4H-silicon carbide [P63mc], substitutional Mo on the Si site (MoSi), 4H polytype, charge -1, spin 3/2, on the quasi-cubic site of Si, about Cs symmetry, nucleus: Si with 4 C at 1.85 to 1.91 Å, 3.16 Å from the atom with the most spin, mean of 2 alike | DD-PBE0 on HSE06 geometries (remark: the isotropic part lacks core polarization) | isotropic hyperfine interaction with the ²⁹Si nucleus -15.5 MHz | anisotropic ²⁹Si hyperfine constant b (A∥ = a + 2b) -0.75 MHz